Calculated properties

A surface Zn atom (bonded to 3 O, and to N of the adsorbate; 1.5 Å below the adsorbate-free surface's top heavy atom) beside intact adsorbed trisilylamine on bare amorphous InGaZnO4 (coverage 0.86 per nm²) was studied in r2SCAN ΔSCF on r2SCAN+rVV10 geometries (remark: its lab check passed, but had no case like this; one small patch, and a learned potential made the glass; its calibration, in a metal, may not carry over; at best metastable, as a reacted form is lower), where its EB(Zn 2p3/2) (adsorbate-free surface E_vac = 0, calibrated to one experimental line) equals 1027.44 eV.